First-principles data

| crystal | case | functional | remark | result |
|---|---|---|---|---|
| gas-phase reaction Al(iPr-amd)(CH3)2 → Al(CH3)3 + CH3CH(CH3)NCNCH(CH3)CH3 | iPr-amd: N,N'-diisopropylacetamidinate | r²SCAN+rVV10//PBE0-D3(BJ) | not checked against measurements | 298 K enthalpy of reaction 266.3 kJ mol⁻¹ |
| gas-phase reaction GaH2(NH2) → GaH + NH3 | - | r²SCAN-D4//PBE0-D3(BJ) | not checked against measurements | molar enthalpy of reaction, Δ_rH_m, at 298 K 130.2 kJ mol⁻¹ |
| the gas-phase reaction WEt6 + NH3 → WEt5(NH2) + C2H6 | - | CCSD(T)//PBE0-D3(BJ) | not checked against measurements | molar enthalpy of reaction, Δ_rH_m, at 298 K -111.4 kJ mol⁻¹ |
| gas-phase reaction Rh(C2H4)2(acac) → Rh(C2H4)(acac) + C2H4 | acac: acetylacetonate | ωB97M-V//PBE0-D3(BJ) | not checked against measurements | 298 K enthalpy of reaction 163.0 kJ mol⁻¹ |
| the gas-phase ligand exchange SiBr4 + SiH2Cl2 → SiBr3Cl + SiH2BrCl | - | PBE0-D3(BJ)//ωB97X-D3(BJ) | not checked against measurements | H(products) − H(reactants) at 298 K -0.4 kJ mol⁻¹ |
| the gas-phase ligand exchange YCl3 + AlH3 → YHCl2 + AlH2Cl | - | CCSD(T)//ωB97X-D3(BJ) | not checked against measurements | H(products) − H(reactants) at 298 K 70.0 kJ mol⁻¹ |
| gas-phase reaction SiI2(CH3)2 → SiI(CH3)2 + I | - | r²SCAN+rVV10//PBE0-D3(BJ) | - | 298 K enthalpy of reaction 305.3 kJ mol⁻¹ |
| gas-phase reaction Ru(cod)(CO)3 → Ru(CO)3 + cod | cod: 1,5-cyclooctadiene | optB88-vdW//PBE0-D3(BJ) | not checked against measurements | 298 K enthalpy of reaction 229.9 kJ mol⁻¹ |
| gas-phase reaction Al(acac)(CH3)2 → Al(CH3C(O)CHC(CH2)O)(CH3) + CH4 | acac: acetylacetonate | optB88-vdW//PBE0-D3(BJ) | the same calculation in ωB97M-V missed its lab check | 298 K enthalpy of reaction 91.8 kJ mol⁻¹ |
| reaction SnCl2(g) + Si2H6(g) → Sn(SiH3)Cl(g) + SiH3Cl(g) | - | ωB97M-V//ωB97X-D3(BJ) | not checked against measurements | H(products) − H(reactants) at 298 K 42.3 kJ mol⁻¹; reaction free energy ΔG at 100 °C and 1 bar 38.6 kJ mol⁻¹; reaction free energy ΔG at 200 °C and 1 bar 37.9 kJ mol⁻¹; reaction free energy ΔG at 300 °C and 1 bar 37.4 kJ mol⁻¹; reaction free energy ΔG at 400 °C and 1 bar 37.0 kJ mol⁻¹ |
| the gas-phase ligand exchange ZrCl4 + AlH(CH3)2 → ZrHCl3 + Al(CH3)2Cl | - | PBE0-D3(BJ)//ωB97X-D3(BJ) | not checked against measurements | H(products) − H(reactants) at 298 K 28.5 kJ mol⁻¹ |
| gas-phase reaction RhF5 → RhF4 + F | - | ωB97M(2)//PBE0-D3(BJ) | not checked against measurements | 298 K enthalpy of reaction 151.1 kJ mol⁻¹ |